First-principles data

According to r2SCAN+rVV10, the reaction GeH4(g) → GeH3* + H* (dissociative adsorption; GeH3 goes to the In adatom and H to the N rest atom) at an adatom and the nearest rest atom (bare In and bare N) on 2×2 In adatom structure of clean InN(000$\bar{1}$) (cell cross-section 1.30 nm² parallel to the surface) has a zero-point correction to the adsorption energy before reaction of 0.01 eV and a zero-point correction to the reaction energy (from the separated reactants to the product) of 0.13 eV.